formula, space group, case, method, remark, substitution energy [eV]
Co5IrNi, I4mm, "In_Ir center, 1 of 5 replaced", r2SCAN meta-GGA, -, 0.04
CoU, I2_13, "Pt_Co center, 1 of 16 replaced", r2SCAN+rVV10, -, -0.53
Ag3Mg4Pd2, P-3m1, "Zn_Mg center (next to 7 Ag, 4 Mg and 3 Pd), 1 of 16 replaced", r2SCAN+SOC, doubtful: it includes the strain energy of another functional's geometry, 0.27
ordered In0.25Al0.75Te, P6_3mc, "Bi_Te center (site 1 of 4), 1 of 24 replaced", rVV10, -, 1.46
famatinite-type Cu3SbSe4, -, "As_Sb center, 1 of 4 replaced", r2SCAN meta-GGA, -, 0.36
F6GeK2Mn, R-3, "In_Ge center, 1 of 4 replaced", r2SCAN+rVV10, doubtful: it includes the strain energy of another functional's geometry, -0.59
Ba2Pd3AuIn4, C222, "La substituting for Ba, 1 in 6", MS-PBEl, doubtful: it includes the strain energy of another functional's geometry, -0.33
CaP4Y2Zr, P2/m, "Ti_Zr center, 1 of 4 replaced", vdW-DF2, doubtful: it includes the strain energy of another functional's geometry, 1.24
FePSe, P21/c, "Si substituting for P, 1 in 12", HSE06 hybrid DFT, doubtful: it includes the strain energy of another functional's geometry, 1.30
Pd13Pt3, Amm2, "Au_Pd center (site 2 of 7), 1 of 26 replaced", r2SCAN-L, doubtful: it includes the strain energy of another functional's geometry, -0.05
InPt5, P-62m, "Fe_Pt center (next to 2 In and 10 Pt), 1 of 30 replaced", r2SCAN meta-GGA, -, -0.60
AsP, R-3m, "Te_P center, 1 of 26 replaced", HSE06+D3(BJ), doubtful: it includes the strain energy of another functional's geometry, 1.50
Al4As3In2P3, P3m1, "Ga_In center (next to 3 As and 1 P), 1 of 8 replaced", r2SCAN meta-GGA, -, -0.39
Au2Bi3Cu4Sn3, P3m1, "Pt_Au center (next to 6 Bi and 2 Cu), 1 of 6 replaced", r2SCAN+SOC, doubtful: it includes the strain energy of another functional's geometry, -0.57
Sc6RuP2, P31m, "Hf substituting for Sc (11-fold site), 1 in 18", DFT-LDA, doubtful: it includes the strain energy of another functional's geometry, 0.34
Sn5Te7, P-3m1, "P_Te center (site 1 of 4), 1 of 21 replaced", r2SCAN meta-GGA, doubtful: it includes the strain energy of another functional's geometry, 0.84